orthorhombic ordered Ge0.25Si0.75O2 [No. 65], point defect P_O (site 1 of 3), 1 in 16
functional: LDA
net spin moment of the cell: 1 μB
largest spin moment on one atom: 0.384 μB

tetragonal ReSTe [No. 119], point defect V_S^0, 24-atom cell
functional: PBEsol
remark: doubtful
net spin moment of the cell: 0.231 μB
largest spin moment on one atom: 0.158 μB

Ga5N2As3 [Cm], neutral As vacancy (site 1 of 2), 30-atom cell
functional: r2SCAN
remark: doubtful: the moment doesn't fit the electron count, so bands are partly filled on this k-mesh
net spin moment of the cell: 0.554 μB
largest spin moment on one atom: 0.077 μB

triclinic I2NbO [No. 1], point defect V_Nb^0, 32-atom cell
functional: rSCAN
net spin moment of the cell: 1 μB
largest spin moment on one atom: 0.426 μB

hexagonal MgS [No. 186], point defect Cu_Mg (site 1 of 2), 1 in 16
functional: r2SCAN
net spin moment of the cell: 1 μB
largest spin moment on one atom: 0.456 μB

cubic CsF6KNi [No. 216], point defect V_F^0, 36-atom cell
functional: PBEsol
net spin moment of the cell: 1 μB
largest spin moment on one atom: 0.731 μB

SnSi7 [P-43m], Sb substituting for Sn, 1 in 4
functional: PBE
remark: doubtful
net spin moment of the cell: 0.491 μB
largest spin moment on one atom: 0.006 μB

hexagonal O2Si [No. 182], point defect Li_i^0, 36-atom cell
functional: PBEsol+D3(BJ)
remark: doubtful
net spin moment of the cell: 0.333 μB
largest spin moment on one atom: 0.079 μB

tetragonal NbO8Si2Y [No. 82], point defect In_Si (site 2 of 2), 1 in 4
functional: PBE
net spin moment of the cell: 1 μB
largest spin moment on one atom: 0.135 μB

trigonal ordered GaTe0.25Se0.75 [No. 156], point defect Hg_Ga (site 2 of 4), 1 in 16
functional: r2SCAN+D3(BJ)
remark: doubtful: the moment doesn't fit the electron count, so bands are partly filled on this k-mesh
net spin moment of the cell: 0.556 μB
largest spin moment on one atom: 0.090 μB

tetragonal Cu2S2Sr [No. 139], point defect H_i^0, 45-atom cell
functional: r2SCAN
net spin moment of the cell: 1 μB
largest spin moment on one atom: 0.170 μB

rhombohedral Li2NbS6Ta [No. 146], point defect V_Li^0 (site 1 of 2), 30-atom cell
functional: PBEsol
remark: doubtful
net spin moment of the cell: 0.434 μB
largest spin moment on one atom: 0.029 μB

Ge3TiO8 [C2/m], Bi substituting for Ge (site 1 of 2), 11.1% Bi
functional: r2SCAN
remark: doubtful
net spin moment of the cell: 0.924 μB

SiGe2N4 [P21/m], neutral Si vacancy, 28-atom cell
functional: PBEsol
net spin moment of the cell: 4 μB

hexagonal AsNaSr [No. 189], point defect V_Sr^0, 27-atom cell
functional: HSE06+D3(BJ)
remark: doubtful
net spin moment of the cell: 2 μB

hexagonal Si3V5, point defect Mo_V (8-fold site), 1 in 20
functional: PBE
remark: doubtful
net spin moment of the cell: 1.34 μB

trigonal Mg2Sb2Sr [No. 164], point defect Al_Mg, 1 in 12
functional: r2SCAN
remark: doubtful
net spin moment of the cell: 0.326 μB
largest spin moment on one atom: 0.007 μB

rhombohedral ordered Ge0.2Si0.8 [No. 166], point defect Mg_Si (site 4 of 4), 4.17% Mg
functional: r2SCANh
remark: doubtful
net spin moment of the cell: 0.500 μB
largest spin moment on one atom: 0.072 μB

GeSe2, neutral Ge vacancy in a sheet, 36-atom cell
functional: PBE
remark: doubtful: the moment doesn't fit the electron count, so bands are partly filled on this k-mesh
net spin moment of the cell: 2.5 μB
largest spin moment on one atom: 0.127 μB

monoclinic AlBN2 [No. 6], point defect V_B^0, 32-atom cell
functional: mBJ
net spin moment of the cell: 1 μB
largest spin moment on one atom: 0.328 μB

rock-salt BrTl [No. 225], point defect H_i^0, 32-atom cell
functional: PBE
net spin moment of the cell: 1 μB
largest spin moment on one atom: 0.117 μB

P, Zn substituting for P in a sheet, 1 in 32
functional: PBEsol
net spin moment of the cell: 0.985 μB
largest spin moment on one atom: 0.076 μB

MgCdZnO3 [P3m1], N substituting for O (site 5 of 6), 1 in 18
functional: PBE
net spin moment of the cell: 0.958 μB
largest spin moment on one atom: 0.599 μB

LuOI [P4/nmm], Te substituting for I, 1 in 8
functional: PBE+D3(BJ)
remark: doubtful
net spin moment of the cell: 0.332 μB
largest spin moment on one atom: 0.119 μB